Calculated properties

| crystal | system | functional | remark | result |
|---|---|---|---|---|
| CNH$_2$ on the (111) surface of molybdenum | - | r2SCAN+rVV10//rev-vdW-DF2 | the same calculation in rev-vdW-DF2 missed its lab check | energy of formation from CH$_4$(g), NH$_3$(g) and H$_2$(g) 0.65 eV |
| CC(C)O on the (10-15) surface of ruthenium | - | r2SCAN+rVV10//rev-vdW-DF2 | the same calculation in rev-vdW-DF2 missed its lab check | energy of formation from CH$_4$(g), H$_2$O(g) and H$_2$(g) 4.08 eV |
| CH$_3$CH$_2$CH$_2$CH$_2$ on the (111) surface of iridium | - | r2SCAN+rVV10//rev-vdW-DF2 | the same calculation in rev-vdW-DF2 missed its lab check | formation energy (reference species: CH$_4$(g), H$_2$(g)) 1.90 eV |
| cyclo-CCCH$_2$CH$_2$CCHCH$_2$CH adsorption structure on Rh(211) | - | rev-vdW-DF2 | this method missed its lab check | formation energy (reference species: CH$_4$(g), H$_2$(g)) 7.16 eV |
| N_O in a-InGaZnO$_4$ (cooling rate 270 K/ps) | at an O site originally bonded to Zn at 1.87 Å, Zn at 1.98 Å, In at 2.08 Å, In at 2.22 Å, Fermi level at the conduction band minimum, against ½N2 and ½O2 | HISS | a learned potential made the glass; not checked against measurements, and a related check on crystals missed; one site in one model; includes a lasting rearrangement of the glass | E$_f$ (q = +1) 6.18 eV |
| Mo(NH3)(CO)6 adsorbed on Mo/N-terminated β-Mo2N(001) | - | r2SCAN+rVV10//rev-vdW-DF2 | the same calculation in rev-vdW-DF2 missed its lab check | E$_{form}$ (ref. Mo(s), CH$_4$(g), H$_2$O(g), NH$_3$(g), H$_2$(g)) 9.71 eV |
| an O vacancy near the interface of amorphous Al2O3 on amorphous SiO2 | 1.4 Å into the amorphous SiO2 from interface 2, at a site bonded to 1 Al + 1 Si, Fermi level at the VBM of amorphous Al2O3, against O2 molecules | hybrid DFT (HSE06) | one site in one model; not converged with the cell's size; not checked against measurements | E$_f$ (q = +1) 2.97 eV; E$_f$ (q = 0) 5.36 eV |
| an O vacancy holding one H in amorphous In-Ga-Zn oxide (In:Ga:Zn = 2:1:2) | mean over sites, Fermi level at the conduction band minimum, against ½O2 and ½H2 | DFT (r2SCAN) | a learned potential made the glass; not checked against measurements; some of its traps are shallow in r2SCAN, and may ionise in a larger cell | E$_f$ (q = -1) 4.95 eV |
| O vacancy near the interface of monoclinic HfO$_2$ with its (001) face on amorphous SiO$_2$ | 0.2 Å into the monoclinic HfO2 from interface 1, at a site bonded to 2 Hf + 1 Si, Fermi level at the VBM of monoclinic HfO2, against O2 molecules | HISS | one site in one model; the defect moves or rebonds away from this site; not checked against measurements | E$_f$ (q = +2) -4.43 eV |